Computed values

CoIrAl2 (space group P4/mmm, No. 123), (1+1) SL
functional: DFT (PBEsol)
volume: 12.4 Å3/atom

TaNb5 (space group P-3m1)
functional: PET-OMat-S (machine-learned potential)
volume: 18.3 Å3/atom

Mg2ZnCdSSe3 (space group Cm, No. 8), (1+1) SL
functional: HSE06 hybrid DFT
volume: 25.2 Å3/atom

Mg2HgAs2 (space group P3m1, No. 156)
functional: r2SCAN meta-GGA
volume: 21.7 Å3/atom

Rb2AgAuC4 (space group Pmmm), 1 + 1 superlattice
functional: PET-OMAD-S (machine-learned potential)
volume: 26.3 Å3/atom

TaNb3Co2Ni2 (space group I4mm), 1 + 1 superlattice
functional: DFT (PBEsol)
volume: 14.0 Å3/atom

Cu4TiGeSe6 (space group Cm, No. 8)
functional: DFT (PBEsol)
volume: 21.1 Å3/atom

MnNiSeS (space group Pmm2), 1 + 1 superlattice
functional: rev-vdW-DF2
volume: 17.2 Å3/atom